Computed values

At the DFT-r2SCAN level, Fe_Zn in GaInZnO4 (R3m, #160) (ordered model, charge +1, 5 unpaired electrons) shows a distance from Fe to O (the nearest O) of 1.92 Å, a stretching force constant between Fe and O (the nearest O) of 8.1 eV/Å², a distance from Fe to O (the 2nd to 4th nearest O) of 1.92 Å, a stretching force constant between Fe and O (the 2nd to 4th nearest O) of 8.7 eV/Å², a distance from Fe to O (the 5th nearest O) of 2.38 Å and a stretching force constant between Fe and O (the 5th nearest O) of -1.1 eV/Å².